* bare hexagonal La2O3(0001), ordered monolayer of the thiol C10H5F17S (R-SH → RS* + H*, R = 1H,1H,2H,2H-perfluorodecyl, H* on a surface anion), 3.74 molecules per nm², 2 per cell: rev-vdW-DF2 (remark: includes a rearrangement of the surface) number of gauche bonds in the tails 0 per cell, mean number of bonds to the surface 3 per molecule, mean bond length from the molecule's S to the surface's La 3.06 Å
* bond-breaking attack by aqueous H<sub>2</sub>O<sub>2</sub>, whose O–O bond stays intact, on the Al–O bond of the Al-silicate model cluster Al(OH)<sub>2</sub>(H<sub>2</sub>O)–OSi(OH)<sub>3</sub>, 3 further explicit waters, etchant at 1 mol/L, a path on which the metal first binds the new group: PBE0-D3(BJ)/SMD//B3LYP-D4 (remark: this method missed its lab check; includes the metal's uptake of water; the metal may hold too few waters; forms with a further bridge, which can be much lower, were left out) Gibbs energy of the third intermediate relative to the separated reactants (with the bond whole and a new group other than water on the metal, 25 °C) 24.0 kJ/mol, Gibbs energy of the fourth transition state relative to the separated reactants (Al-O breaks, 25 °C) 38.0 kJ/mol
* clean InAs(001)-β2(2×4), reaction Ga(CH3)3(g) → Ga(CH3)2* + CH3* (dissociative adsorption) at the two atoms of one dimer (bare As and bare As), the dimer is a top one, 2.96 nm² cell: transition-state theory on RPBE//r2SCAN+rVV10 (remark: r2SCAN+rVV10 missed its lab check on barriers) log10 of the rate of crossing the barrier in s⁻¹ (from the gas at 1 Torr, per free site, 400 °C) -10.3, log10 of the rate of crossing the barrier in s⁻¹ (from the gas at 1 Torr, per free site, 550 °C) -8.2, log10 of the rate of crossing the barrier in s⁻¹ (from the gas at 1 Torr, per free site, 700 °C) -6.8
* aqueous conversion of [Sr(C2HO4)(H2O)6]⁺ (dodecahedral, singlet, ligand bound by 2 carboxyl O, protonated at carboxyl O) to [Sr(C2HO4)(H2O)5]⁺ (pentagonal bipyramidal, singlet, ligand bound by 2 carboxyl O, protonated at carboxyl O), balanced by liquid water; ligand, in any protonation state: oxalate: r2SCAN-D4/SMD//B3LYP-D4 with no outer waters (remark: not checked against measurements) standard Gibbs energy change at 25 °C 12.1 kJ/mol
* O vacancy with added N near the amorphous La<sub>2</sub>O<sub>3</sub>/amorphous HfO<sub>2</sub> interface, 0.5 Å into the amorphous HfO2 from interface 1: HSE06 (remark: one site in one model; a metastable level; this method missed its lab check) transition level above valence band of amorphous La2O3 (0/-1) 1.42 eV
* bare Rh(111), C atom (in CO; bonded to O, and to 3 Rh of the surface; one of 2 alike) of reacted dicobalt hexacarbonyl tert-butylacetylene (split into C10H10Co2O4 (on Rh) and 2 × CO (on Rh)), coverage 1.01 per nm²: r2SCAN ΔSCF on r2SCAN+rVV10 geometries (remark: not checked against measurements; other products may be lower) core-level C 1s binding-energy shift (relative to C bonded to O and Co in gaseous CCTBA, a mean over 6 such atoms, after adding the adsorbate-free surface's work function) -2.86 eV, initial-state part of the C 1s shift (relative to C bonded to O and Co in gaseous CCTBA, a mean over 6 such atoms, after adding the adsorbate-free surface's work function) -0.10 eV, final-state (screening) part of the C 1s shift (relative to C bonded to O and Co in gaseous CCTBA, a mean over 6 such atoms, after adding the adsorbate-free surface's work function) -2.76 eV
* fcc Ir asymmetric Σ75 grain boundary (3 -4 0)/(2 -11 10) (52.2°) with interstitial C, site ranked 113 of 160 from the most stable by a learned potential, 0.9 solute atoms per nm²: r2SCAN + Landauer transport (remark: this method missed its lab check on pure metals' clean boundaries) specific resistance added to the clean boundary's 0.058 fΩ m², specific resistance 0.645 fΩ m², mean electron reflection probability (incident from the (3 -4 0) grain) 56.9 %, mean electron reflection probability (incident from the (2 -11 10) grain) 56.3 %, Landauer conductance per area 0.8784 ×10¹⁵ S/m²
* h-BN, magnesium substitutional on boron paired with a carbon substitutional on boron, at the measured lattice, charge +1, C1 symmetry, atom: the defect's C, with 3 N as neighbours: r2SCAN single-atom (Einstein) wavenumber (stiffest axis, with all other atoms held) 1290 cm-1, single-atom (Einstein) wavenumber (middle axis, with all other atoms held) 1123 cm-1, single-atom (Einstein) wavenumber (softest axis, with all other atoms held) 695 cm-1
* elementary step SiH<sub>3</sub>Cl* → SiH<sub>3</sub>* + Cl* on the Co/Si-terminated CoSi(100) surface precovered by 2.6 acac nm⁻², 1.56 nm² cell, acac: acetylacetonate: RPBE//rev-vdW-DF2 (remark: not checked against measurements) reaction energy (each species adsorbed separately) 0.12 eV
* gas-phase insertion MoCp2Cl2 + SiCl2 → Mo(SiCl3)Cp2Cl: PBE0-D3(BJ)//ωB97X-D3(BJ) (remark: the same calculation in ωB97M-V missed its lab check on activation energies; spin-contaminated) activation enthalpy at 298 K (from separated reactants, singlet path) -17.4 kJ/mol
* hydrogenated amorphous silicon, with 10% H (modelled as H12Si108), reaction Si-H + CH3OH → Si-OCH3 + H2 of one molecule with one Si-H bond, at one 1.49 Å bond picked as typical, with the attacked Si bonded to 1 H and 3 Si, and the leaving H to 1 Si: r2SCAN+rVV10 (remark: this method missed its lab check on reaction energies; a learned potential made the glass; some cells of the glass have a lower form) reaction energy (from the free gas and the empty glass, with the by-product removed to the gas, negative if favourable) -0.09 eV
* [Co(HSO<sub>4</sub>)(H<sub>2</sub>O)<sub>5</sub>]²⁺ complex in water, octahedral, singlet, ligand bound by 1 sulfuryl O, protonated at sulfuryl O; ligand, in any protonation state: sulfate: B3LYP-D4/C-PCM with no outer waters highest harmonic wavenumber 3750 cm-1